First-principles data

* low-density a-InGaZnO$_4$ (ρ = 4.75 g/cm³), O atom (neighbours Zn at 2.01 Å (which has 4 O), Ga at 2.02 Å (3 O), In at 2.21 Å (5 O), In at 2.21 Å (4 O); 2.51 Å from the defect) at an O vacancy (charge 0; the missing O was bonded to 2 In and 1 Ga; nearest metals Ga at 1.4 Å, In at 1.7 Å, In at 2.3 Å, Ga at 3.3 Å and Zn at 3.8 Å), broadening of 1 eV, energy axis shifted so the ZnO peak matches experiment: LAK with a full core hole on r2SCAN geometries (remark: such values missed their lab check; a learned potential made the glass) O K-edge absorption onset at a cross section of 0.25 Mb 531.08 eV, centroid energy of the O K-edge absorption spectrum between 528 and 548 eV 538.18 eV, oxygen K-edge absorption peak energy (1st of 4 peaks) 534.6 eV, position of the 2nd of 4 oxygen K-edge absorption peaks 536.7 eV, O K-edge absorption peak energy (3rd of 4 peaks) 541.9 eV, oxygen K-edge absorption peak energy (4th of 4 peaks) 543.8 eV